| Crystal | Symmetry | System | Theory | Remark | Result | experiment |
|---|---|---|---|---|---|---|
| Al1 As3 Ga1 In1 | Imm2 | - | PET-OMAD-S (machine-learned potential) | - | Voigt–Reuss–Hill shear modulus 30.30 GPa; E_Hill 78.02 GPa; isotropic Poisson ratio (VRH) 0.287; empirical Vickers hardness estimate 4.576 GPa; polycrystalline longitudinal sound velocity 4.542 km s⁻¹; polycrystalline transverse sound velocity 2.481 km s⁻¹ | - |
| Ba1 S1 Se1 | Cc | - | DFT-r2SCAN | - | Voigt–Reuss–Hill shear modulus 13.18 GPa; E_Hill 35.13 GPa | - |
| Bi2FeAlO6 | R3 | - | SevenNet-0 (machine-learned potential) | not the ground state | Voigt–Reuss–Hill shear modulus 52.37 GPa; E_Hill 125.7 GPa; c11 171.0 GPa; c12 55.79 GPa; c13 14.13 GPa; c33 133.0 GPa | - |
| LiBiO3 | R3c | - | MACE-MPA-0 (machine-learned potential) | - | Voigt–Reuss–Hill shear modulus 50.31 GPa; E_Hill 124.9 GPa; c11 143.3 GPa; c12 41.22 GPa; c13 50.01 GPa; c33 155.3 GPa | - |
| ordered In0.2Al0.8Sb | R3m | - | MACE-MPA-0 (machine-learned potential) | - | Voigt–Reuss–Hill shear modulus 22.80 GPa; E_Hill 59.20 GPa; c11 83.77 GPa; c12 33.24 GPa; c13 28.80 GPa; c33 91.44 GPa | - |
| NaLaPI | P4/mmm | on the lattice of NaLaAsI | DFT-PBE | - | Voigt–Reuss–Hill shear modulus 21.71 GPa; E_Hill 53.73 GPa; c11 79.19 GPa; c12 28.77 GPa; c13 9.90 GPa | - |
| Ru2 Ta1 Ti1 | Fm-3m | - | MACE-MPA-0 (machine-learned potential) | - | Voigt–Reuss–Hill shear modulus 58.48 GPa; E_Hill 161.2 GPa; c11 287.3 GPa; c12 186.7 GPa; c44 64.67 GPa; isotropic Poisson ratio (VRH) 0.378 | - |
| Ge1 In2 O7 Si1 | Cm | - | SevenNet-l3i5 (machine-learned potential) | - | Voigt–Reuss–Hill shear modulus 50.49 GPa; E_Hill 134.4 GPa; isotropic Poisson ratio (VRH) 0.331; polycrystalline longitudinal sound velocity 6.213 km s⁻¹; polycrystalline transverse sound velocity 3.124 km s⁻¹; Debye temperature from elastic wave velocities 444.6 K | - |
| cubic SrZrO3 | Pm-3m | - | DFT-PBE | - | Voigt–Reuss–Hill shear modulus 89.78 GPa; E_Hill 225.4 GPa; c11 313.2 GPa; c12 73.44 GPa; c44 73.88 GPa | SrZrO3 (perovskite, Pnma): Young's modulus 169.5 GPa (ceramic, pressureless sintered, nanoindentation) |
| Al4 S1 Se2 Te1 | P3m1 | - | SevenNet-l3i5+D3(BJ) (machine-learned potential) | - | Voigt–Reuss–Hill shear modulus 11.84 GPa; E_Hill 30.29 GPa; c11 70.05 GPa; c12 24.18 GPa; c13 8.85 GPa; c33 21.49 GPa | - |
| Cu1 O2 Zn1 | P-4m2 | - | SevenNet-l3i5 (machine-learned potential) | - | Voigt–Reuss–Hill shear modulus 13.98 GPa; E_Hill 40.38 GPa; c11 159.7 GPa; c12 97.26 GPa; c13 115.8 GPa; c33 122.1 GPa | - |
| TiNbPt4Al2 | P4/mmm | - | PET-OMat-S (machine-learned potential) | - | Voigt–Reuss–Hill shear modulus 60.67 GPa; E_Hill 164.4 GPa; c11 238.9 GPa; c12 175.2 GPa; c13 143.1 GPa; c33 305.0 GPa | - |
| Ru2CoSn | Pm-3m | - | SevenNet-l3i5 (machine-learned potential) | - | Voigt–Reuss–Hill shear modulus 29.68 GPa; E_Hill 84.98 GPa; largest normal-mode wavenumber at the simulation cell's Brillouin-zone center 216.6 cm-1; energy per atom referenced to the Fm-3m atomic arrangement 28.47 meV atom⁻¹; isotropic Poisson ratio (VRH) 0.431; polycrystalline longitudinal sound velocity 4.777 km s⁻¹ | - |
| rocksalt PbSe | - | - | GFN1-xTB (tight binding) | - | Voigt–Reuss–Hill shear modulus 48.19 GPa; E_Hill 124.0 GPa; c11 289.3 GPa; c12 0.38 GPa; c44 18.04 GPa; isotropic Poisson ratio (VRH) 0.286 | shear modulus 25.9 GPa (clausthalite), Young's modulus 64.8 GPa, C11 123.7 GPa (rock salt, 298 K), C12 19.3 GPa (rock salt, 298 K), C44 16 GPa (cubic), Poisson's ratio 0.29 (rock salt, ultrasonic sound velocity) |
| N6 Ta1 W5 | P3m1 | - | MACE-MPA-0 (machine-learned potential) | - | Voigt–Reuss–Hill shear modulus 50.17 GPa; E_Hill 138.0 GPa; c11 295.6 GPa; c12 191.9 GPa; c13 142.0 GPa; c33 192.2 GPa | - |
| Au2 Se3 | Fdd2 | - | DFT-PBE | doubtful | Voigt–Reuss–Hill shear modulus 13.13 GPa; E_Hill 35.00 GPa; isotropic Poisson ratio (VRH) 0.332; polycrystalline longitudinal sound velocity 2.469 km s⁻¹; polycrystalline transverse sound velocity 1.237 km s⁻¹; Debye temperature from elastic wave velocities 142.4 K | - |
| diamond-cubic Ge | Fd-3m | - | PET-OMat-S (machine-learned potential) | - | Voigt–Reuss–Hill shear modulus 41.93 GPa; E_Hill 100.5 GPa; c11 95.93 GPa; c12 35.32 GPa; c44 52.11 GPa; isotropic Poisson ratio (VRH) 0.198 | shear modulus 53.82 GPa (cubic, 298 K), Young's modulus 133 GPa (polycrystal, 298 K), C11 129.8 GPa (single crystal, 298 K), C12 48.3 GPa (diamond, 300 K), C44 66.66 GPa (single crystal, 298 K), Poisson's ratio 0.278 (cubic) |
| Co1 Ni2 Ru1 Si8 | Cm | - | SevenNet-0 (machine-learned potential) | - | Voigt–Reuss–Hill shear modulus 13.12 GPa; E_Hill 38.22 GPa; isotropic Poisson ratio (VRH) 0.457; polycrystalline longitudinal sound velocity 5.703 km s⁻¹; polycrystalline transverse sound velocity 1.607 km s⁻¹; Debye temperature from elastic wave velocities 228.2 K | - |
| CuAu-ordered CuInTe2 | - | at 2 GPa | DFT (LDA) | - | Voigt–Reuss–Hill shear modulus 21.03 GPa; E_Hill 56.83 GPa; c11 96.81 GPa; c12 38.18 GPa; c13 54.63 GPa; c33 83.46 GPa | CuInTe2 (chalcopyrite, I-42d) at ambient pressure: Young's modulus 64 GPa (ultrasound) |
| ordered Sn0.125Si0.875 | P-43m | - | DFT (LDA) | - | Voigt–Reuss–Hill shear modulus 54.22 GPa; E_Hill 134.7 GPa; c11 142.1 GPa; c12 59.63 GPa; c44 65.10 GPa | - |
| I2 Zn1 | P42/nmc | - | DFT (LDA) | - | Voigt–Reuss–Hill shear modulus 9.20 GPa; E_Hill 23.60 GPa; c11 52.74 GPa; c12 3.55 GPa; c13 10.96 GPa | - |
| wurtzite Si0.5Ge0.5 | - | - | DFT (LDA) | - | Voigt–Reuss–Hill shear modulus 59.22 GPa; E_Hill 144.2 GPa; c11 174.1 GPa; c12 47.92 GPa; c13 30.30 GPa | - |
| TaMoRu3Co3 | Pm | - | SevenNet-l3i5 (machine-learned potential) | - | Voigt–Reuss–Hill shear modulus 42.04 GPa; E_Hill 119.4 GPa | - |
| ordered Hg0.25Zn0.75Se | P3m1 | - | DFT-PBE | - | Voigt–Reuss–Hill shear modulus 21.35 GPa; E_Hill 56.28 GPa; c11 78.93 GPa; c12 38.35 GPa; c13 32.02 GPa | - |
| As1 B3 N1 P1 | P3m1 | - | PET-MAD-S 1.6 (machine-learned potential) | - | Voigt–Reuss–Hill shear modulus 100.4 GPa; E_Hill 255.7 GPa; c11 288.8 GPa; c12 178.3 GPa; c13 66.64 GPa; c33 502.7 GPa | - |
| C3 Ge7 Sn2 | P3m1 | - | MACE-MPA-0 (machine-learned potential) | - | Voigt–Reuss–Hill shear modulus 15.80 GPa; E_Hill 43.22 GPa; c11 77.75 GPa; c12 38.10 GPa; c13 43.37 GPa; c33 88.84 GPa | - |
| ordered HgS0.25Se0.75 | Cm | - | MACE-MPA-0 (machine-learned potential) | - | Voigt–Reuss–Hill shear modulus 12.39 GPa; E_Hill 33.79 GPa | - |
| S5 Se2 Te1 Zr4 | Cm | - | PET-MAD-S 1.6 (machine-learned potential) | - | Voigt–Reuss–Hill shear modulus 26.65 GPa; E_Hill 65.78 GPa | - |
| C5 Si4 Ta1 | R3m | - | PET-OMAD-S (machine-learned potential) | - | Voigt–Reuss–Hill shear modulus 106.9 GPa; E_Hill 274.0 GPa; c11 413.9 GPa; c12 101.3 GPa; c13 97.08 GPa; c33 460.7 GPa | - |
| Lu1 O3 Y1 | P3m1 | - | SevenNet-l3i5 (machine-learned potential) | - | Voigt–Reuss–Hill shear modulus 35.34 GPa; E_Hill 98.04 GPa; c11 251.2 GPa; c12 148.5 GPa; c13 96.29 GPa; c33 169.3 GPa | - |
| Al2 In2 P3 Sb1 | Pm | - | MACE-MPA-0 (machine-learned potential) | - | Voigt–Reuss–Hill shear modulus 27.80 GPa; E_Hill 73.37 GPa; isotropic Poisson ratio (VRH) 0.320; empirical Vickers hardness estimate 4.198 GPa; polycrystalline longitudinal sound velocity 5.074 km s⁻¹; polycrystalline transverse sound velocity 2.613 km s⁻¹ | - |
| wurtzite GaN | P63mc | - | DFT-PBEsol | - | Voigt–Reuss–Hill shear modulus 108.2 GPa; E_Hill 272.4 GPa; c11 345.9 GPa; c12 127.1 GPa; c13 91.56 GPa | shear modulus 120 GPa (isotropic average), Young's modulus 305 GPa (hexagonal, Voigt average of measured single-crystal stiffnesses), C11 390 GPa (wurtzite, single crystal, bulk), C12 145 GPa (wurtzite), C13 106 GPa (wurtzite, single crystal, bulk) |